Simulation summary

wurtzite GaN [P63mc], B on Ga's site next to F on N's site, charge +2, Cs symmetry, local vibrational mode: the highest of 9 | DFT-r2SCAN | fraction of the mode's kinetic energy localized on the defect's B atom 0.67 | squared amplitude of the normalised mass-weighted eigenvector on one N atom at a distance of 1.52 Å from the defect B 0.15 | fraction of the mode's kinetic energy on an N atom 1.53 Å from the defect's B (larger fraction of 2 such atoms) 0.10 | mode kinetic energy fraction on N at 1.53 Å from the defect B atom (lower value of 2 such neighbors) 0.02 | vibration angle of the defect's B atom with respect to the c-axis 83 deg
Ge, H_i-H_i associate, at the measured lattice, charge 0, Cs symmetry, local vibrational mode: the highest of 4, mainly a stretch of H-H | DFT-r2SCAN (remark: the cell may be too small) | fraction of the mode's kinetic energy on the other of the two defect H atoms 0.50 | KE(H)/KE(mode) for one of the defect's two H atoms 0.50 | displacement angle θ relative to ⟨100⟩ (other H of the two in the defect) 14 deg